Computed values

We ran HSE12 on Ga2AlAsSe3 (Cm) and found that its calculated band gap is 1.58 eV.